Simulation summary

Q: What does HSE06 hybrid DFT give for Sb$_{\mathrm{Al}}$ in sapphire (Al$_{2}$O$_{3}$) (charge +1, spin 1/2, about C3 symmetry, nucleus: O with 3 Al at 1.85 to 1.97 Å and 1 Sb at 2.04 Å, 2.04 Å from the atom with the most spin, mean of 3 alike) (remark: this charge is never the stable one)?
A: The isotropic ¹⁷O hyperfine constant A$_{iso}$ is -121 MHz, the ¹⁷O anisotropic hfi parameter (A∥ − a)/2 is -27.4 MHz, the quadrupolar coupling constant χ of oxygen-17 is 2.70 MHz, the η$_{EFG}$ is 0.74, the local spin population from Voronoi analysis is 0.157 electrons and the site-projected net spin of s character (PAW sphere) is 0.014 electrons.

Task: estimate the DD-PBE0 on HSE06 geometries result for interstitial Ni in monoclinic HfO2 (space group P21/c) (charge +3, spin 1/2, about C1 symmetry, nucleus: O with 4 Hf at 2.15 to 2.34 Å and 1 Ni at 2.42 Å, 2.42 Å from the atom with the most spin).
Answer: isotropic ¹⁷O hyperfine constant A$_{iso}$ -28.0 MHz, ¹⁷O anisotropic hfi parameter (A∥ − a)/2 -15.8 MHz, quadrupolar coupling constant χ of oxygen-17 -3.11 MHz and local spin population from Voronoi analysis 0.089 electrons

Task: estimate the DD-PBE0 on HSE06 geometries result for Si on Ga's site next to interstitial O in InGaZnO4 (space group P2/m) (Ga and Zn ordered in rows, charge 0, spin 1/2, about C1 symmetry, nucleus: O with 2 Ga at 1.86 to 2.10 Å and 2 Zn at 1.93 to 2.01 Å, 4.61 Å from the atom with the most spin) (remark: this charge is never the stable one).
Answer: isotropic ¹⁷O hyperfine constant A$_{iso}$ -8.16 MHz, ¹⁷O anisotropic hfi parameter (A∥ − a)/2 -4.03 MHz, quadrupolar coupling constant χ of oxygen-17 -2.09 MHz and local spin population from Voronoi analysis 0.022 electrons

Task: estimate the PBEsol on HSE06 geometries result for Ag$_{\mathrm{Zn}}$ in zincite (ZnO) (charge +1, spin 1, about Cs symmetry, nucleus: O with 3 Zn at 1.95 to 2.00 Å and 1 Ag at 2.09 Å, 2.09 Å from the atom with the most spin, mean of 2 alike).
Answer: isotropic ¹⁷O hyperfine constant A$_{iso}$ -6.37 MHz, ¹⁷O anisotropic hfi parameter (A∥ − a)/2 -9.07 MHz, quadrupolar coupling constant χ of oxygen-17 -1.37 MHz and local spin population from Voronoi analysis 0.169 electrons

Q: What does DD-PBE0 on HSE06 geometries give for Be on Si's site in alpha-quartz SiO2 (space group P3221) (charge -1, spin 1/2, about C1 symmetry, nucleus: O with 2 Si at 1.62 Å, 2.66 Å from the atom with the most spin)?
A: The isotropic ¹⁷O hyperfine constant A$_{iso}$ is -7.27 MHz, the ¹⁷O anisotropic hfi parameter (A∥ − a)/2 is -1.77 MHz, the quadrupolar coupling constant χ of oxygen-17 is -5.68 MHz and the local spin population from Voronoi analysis is 0.009 electrons.

Q: What does DD-PBE0 on HSE06 geometries give for an O$_{\mathrm{i}}$-O$_{\mathrm{i}}$ pair in beta-Ga$_{2}$O$_{3}$ (space group C2/m, no. 12) (charge +1, spin 1/2, about C1 symmetry, nucleus: O with 1 O at 1.31 Å and 2 Ga at 2.03 to 2.08 Å, 1.31 Å from the atom with the most spin) (remark: this charge is never the stable one)?
A: The isotropic ¹⁷O hyperfine constant A$_{iso}$ is -43.5 MHz, the ¹⁷O anisotropic hfi parameter (A∥ − a)/2 is -73.4 MHz, the quadrupolar coupling constant χ of oxygen-17 is -13.1 MHz and the local spin population from Voronoi analysis is 0.397 electrons.

Q: What does HSE06 hybrid DFT give for As$_{\mathrm{O}}$ in m-ZrO$_{2}$ (charge 0, spin 1/2, on the O site with 3 Zr at a mean 2.09 Å, about C1 symmetry, nucleus: O with 4 Zr at 2.18 to 2.27 Å, 2.81 Å from the atom with the most spin) (remark: this charge is never the stable one)?
A: The isotropic ¹⁷O hyperfine constant A$_{iso}$ is -40.7 MHz, the ¹⁷O anisotropic hfi parameter (A∥ − a)/2 is -9.92 MHz, the quadrupolar coupling constant χ of oxygen-17 is -0.56 MHz, the η$_{EFG}$ is 0.59, the local spin population from Voronoi analysis is 0.076 electrons and the site-projected net spin of s character (PAW sphere) is 0.005 electrons.

Q: What does DD-PBE0 on HSE06 geometries give for O$_{\mathrm{i}}$ in HfZrO$_{4}$ (space group Pc, no. 7) (polar orthorhombic phase, Hf and Zr in alternate (001) planes, charge +1, spin 1/2, about C1 symmetry, nucleus: O with 1 O at 1.31 Å, 1 Hf at 2.14 Å and 1 Zr at 2.21 Å, part of the defect and with the most spin) (remark: this charge is never the stable one)?
A: The isotropic ¹⁷O hyperfine constant A$_{iso}$ is -38.9 MHz, the ¹⁷O anisotropic hfi parameter (A∥ − a)/2 is -87.6 MHz and the local spin population from Voronoi analysis is 0.482 electrons.